Calculated properties

r2SCAN+rVV10 predicts that triclinic C4H6LiN3O6 (P-1) has a m_h* (2° from c) of 2.9 m_e and an effective mass of holes in a direction inclined at 14° to [1−10] of 32 m_e. r2SCAN+U gives monoclinic Li4NiFeO6 (C2) a m*_h,a of 7.2 m_e and a m_h* (∥ b) of 16 m_e. r2SCAN+rVV10 gives Fr2BeTe2 (Ibam) an effective mass of holes in the c direction of 1.1 m_e, a m*_h,a of 1.3 m_e and a m_h* (∥ b) of 3.1 m_e. r2SCAN+rVV10 predicts that triclinic C11H16ClNO3 (P-1) has a hole effective mass at 5° from the a axis of 2.4 m_e and an effective mass of holes at 17° to the ac-plane normal of 14 m_e. r2SCAN+rVV10 predicts that triclinic C20H28N2O4 (P-1) has an effective mass of holes at 3° to the b-axis of 1.7 m_e, a hole effective mass at 3 degrees from the direction perpendicular to the bc plane of 5.2 m_e and a m_h* (⊥ ab plane) of 41 m_e. r²SCAN gives tetragonal Zr2RuPtBi2 (I-42d) a m_h* (ab plane) of 0.69 m_e and an effective mass of holes in the c direction of 0.78 m_e. r²SCAN gives rhombohedral Rb2BaOsO6 (R-3) a m_h* (ab plane) of 5.1 m_e and an effective mass of holes in the c direction of 4.9 m_e. r2SCAN+U predicts that CrP3O9 (P-6c2) has an effective mass of holes in the c direction of 6.3 m_e. r2SCAN+rVV10 predicts that monoclinic PrSCl (P21/c) has an effective mass of holes in the c direction of 0.42 m_e and a m_h* (∥ b) of 2.7 m_e. r²SCAN gives orthorhombic LaCeTaN4 (Cmcm) a m*_h,a of 0.57 m_e, a m_h* (∥ b) of 0.65 m_e and an effective mass of holes in the c direction of 1.2 m_e. r2SCAN+rVV10 predicts that monoclinic NpSn2Cl8 (C2/m) has an effective mass of holes in a direction inclined at 26° to [101] of 1.1 m_e, a m_h* (∥ b) of 2.5 m_e and an effective mass of holes in a direction inclined at 9° to [10−1] of 12 m_e. r²SCAN gives monoclinic RbY(SO4)2 (P2/c) an effective mass of holes in the c direction of 7.0 m_e and a m_h* (∥ b) of 28 m_e. r²SCAN gives tetragonal AgGaSiS4 (I-4) a m_h* (ab plane) of 2.2 m_e and an effective mass of holes in the c direction of 2.8 m_e. r²SCAN gives tetragonal Rb2PtH4 (P42/mnm) a m_h* (ab plane) of 26 m_e and an effective mass of holes in the c direction of 23 m_e. r²SCAN gives monoclinic Ru2As3P (Pm) an effective mass of holes in a direction inclined at 6° to [10−1] of 0.21 m_e, a m_h* (∥ b) of 0.34 m_e and an effective mass of holes in a direction inclined at 2° to [101] of 0.63 m_e. r²SCAN gives monoclinic YBiHgO4 (C2/m) a m_h* (9° from c) of 0.87 m_e, a hole effective mass at 9 degrees from the direction perpendicular to the bc plane of 1.9 m_e and a m_h* (∥ b) of 3.9 m_e. r2SCAN+rVV10 gives triclinic C14H32N6 (P-1) a hole effective mass at 10° from the a axis of 1.8 m_e, an effective mass of holes in a direction inclined at 10° to [111] of 4.2 m_e and an effective mass of holes in a direction inclined at 24° to [01−1] of 24 m_e. r2SCAN+rVV10 predicts that monoclinic RbK2InI4 (P2/m) has a m_h at 9° to the (001) plane normal of 1.6 m_e, a m_h* (∥ b) of 4.2 m_e and a hole effective mass at 9° from the a axis of 5.3 m_e. r2SCAN+rVV10 gives ZrNBr (R-3m) a m_h* (ab plane) of 1.5 m_e and an effective mass of holes in the c direction of 0.62 m_e. r²SCAN gives Na3AlF6 (P21/c) a m_h at 3° to the (001) plane normal of 20 m_e. r2SCAN+rVV10 gives triclinic C18H16Cl2N2O2 (P-1) a m*_h,a of 2.8 m_e. r²SCAN gives rhombohedral Ra2PrBiO6 (R-3) a m_h* (ab plane) of 3.9 m_e and an effective mass of holes in the c direction of 3.8 m_e. r2SCAN+rVV10 gives SrCaBiI (R-3m) a m_h* (ab plane) of 2.6 m_e and an effective mass of holes in the c direction of 22 m_e. r2SCAN+U predicts that monoclinic MgV2O2F6 (C2) has an effective mass of holes in a direction inclined at 23° to [101] of 9.8 m_e and a m_h* (∥ b) of 13 m_e.